First-principles data

formula  space group  theory  remark  ΔH_mix relative to Ca4RuN4 (P-1) and Sr4RuN4 (P-1) [meV per atom]
Ru2Ca3Sr5N8  P1  PBEsol  doubtful: the cell and its end members may not have kept one structure  3.382